{"compound": "NbNi2Si2", "space_group": "I4/mmm", "method": "r²SCAN", "bulk modulus B_0 [GPa]": 209}